{"compound": "amorphous phase of In-Ga-Zn-O with 4:2:3 cation stoichiometry", "system": "O atom (bonded to 2 In and 2 Zn; 3.38 Å from the defect) at interstitial H (charge -1; as H on metal; nearest metals In at 1.7 Å, In at 2.4 Å, In at 3.1 Å, Zn at 3.3 Å and Zn at 3.6 Å)", "method": "r²SCAN", "remark": "such values missed their lab check; a learned potential made the glass; usually not the lowest form at this charge", "¹⁷O quadrupole coupling constant (C_Q) [MHz]": -2.68, "η (EFG)": 0.35}